DFT results

* As$_2$CCa$_2$Y$_2$ (No. 187): PBEsol (remark: doubtful) density of states within about 0.2 eV of the Fermi level 0.109 states/eV per atom
* α-zirconium monosilicide (No. 62), under biaxial strain of -1.5% in the (001) plane: PBEsol density of states within about 0.2 eV of the Fermi level 0.279 states/eV per atom, energy relative to the unstrained cell 8.249 meV/atom, mean in-plane stress, positive in tension -5.234 GPa